Compound; Space group; Case; Functional; Remark; Result
trigonal HfNb3Mo2N6; P3m1; -; PBEsol+DMFT; -; "largest screened d-shell local moment in the paramagnetic phase 0.147 μ_B; maximum short-time (τ = 0) d-shell moment 1.677 μ_B"
(10-10)-oriented hexagonal BaGa5 surface; P6/mmm; film 7.9 angstroms in thickness; DFT-PBEsol; -; surface energy per unit area 0.66 J m⁻²
tetragonal ordered Mg0.25Cd0.5Hg0.25S; I-42m; arsenic substituting for sulfur (AsS), 1 in every 16 substituted; r2SCAN+D3(BJ)-ATM; doubtful: it includes the strain energy of another functional's geometry; substitution energy 2.61 eV
(11-20)-oriented rhombohedral vanadium aluminium carbide surface; R3m; film 5.8 angstroms in thickness; DFT-PBEsol; -; surface energy per unit area 3.14 J m⁻²
trigonal HfSnS2Te2; P3m1; neutral sulfur monovacancy (VS) (site 1 of 4), supercell of 36 atoms; r2SCAN+D3(BJ); -; "avg. 1NN radial relaxation around the defect (+ outward, − inward) 0.412 Å; largest displacement of a host atom 0.427 Å"
Mn3Fe2Co2; R-3m; (11-20) surface, 4.8 Å film; DFT-PBEsol; doubtful; surface energy per unit area 3.44 J m⁻²
tetragonal Y3Pt12Sn; P4/mmm; -; DFT-r2SCAN; -; density of states within about 0.4 eV of the Fermi energy 0.572 states/eV per atom
monoclinic ordered SrPtAl0.5Ga1.5Si; C2; -; DFT-PBEsol; -; average volume per atom 19.5 Å3/atom
orthorhombic ordered InP0.125As0.75Sb0.125; Fmm2; -; DFT-HSE06; -; "calculated largest Eg near the Fermi energy 0.375 eV; calculated E_LUMO − E_HOMO 0.375 eV"
monoclinic NiGa2Al; P2_1/m; neutral aluminum monovacancy (VAl), pure-element reservoirs, 24-atom supercell; DFT-r2SCAN; doubtful: it includes the strain energy of another functional's geometry; formation energy 0.86 eV
tetragonal HfTa4Nb5; P4/mmm; -; PET-OMat-S (machine-learned potential); -; lowest zone-center optical phonon frequency (negative if imaginary) 19.27 cm-1
(10-10)-oriented trigonal Nb3W2Mo4 surface; P-3m1; film 11.7 angstroms in thickness; DFT-PBEsol; doubtful; density of states within about 0.2 eV of the Fermi energy 0.744 states/eV per atom
Pd2AuIn; P4/mmm; Cd substituting for Au, 1 in 8; DFT-r2SCAN; -; "lattice constant a 4.161 Å; unit-cell edge length c 3.851 Å; avg. dopant–NN distance (12 neighbors) 2.879 Å; volumetric strain based on volume per atom 0.315 %"
(10-10)-oriented rhombohedral LaAgAl4Ge2 surface; R-3m; film 6.1 angstroms in thickness; DFT-PBEsol; -; electron work function 3.94 eV
TiCo3; -; film, in (0001) orientation,, ca. 8 Å thick; BEEF-vdW; doubtful; net magnetization 0.72 μB per atom
monoclinic Pd3CuGa2; C2/c; -; HSE12s; -; density of states within about 0.4 eV of the Fermi energy 0.214 states/eV per atom
PdNi2B; Cmcm; -; DFT-PBEsol; -; K0 237 GPa
(11-20)-oriented rhombohedral LaYPS surface; R3m; film 10.1 angstroms in thickness; MS-B86bl; doubtful: it includes the strain energy of another functional's geometry; surface energy per unit area 1.13 J m⁻²
(110)-oriented tetragonal Ru2Co3Al5 surface; P4/mmm; film 8.2 angstroms in thickness; r2SCAN+rVV10; -; electron work function 4.84 eV
(0001)-oriented rhombohedral Mg2Sc2Ag3 surface; R-3m; film 14.2 angstroms in thickness; DFT-PBEsol; -; electron work function 3.69 eV
tetragonal VRh; P4/mmm; zirconium substituting for vanadium (Zr_V), 1 in every 16 substituted; DFT (LDA); -; density of states within about 0.4 eV of the Fermi energy 1.093 states/eV per atom
monoclinic HfCr3; C2/m; titanium substituting for hafnium (TiHf) (16-fold site), 1 in every 9 substituted; PET-OMat-S (machine-learned potential); -; substitution energy 0.05 eV
AlB2PAs2; Imm2; Si substituting for As, 1 in 18; DFT-HSE06; -; substitution energy 1.39 eV
trigonal La10Ge3As3; P31m; -; DFT-r2SCAN; -; density of states within about 0.4 eV of the Fermi energy 0.916 states/eV per atom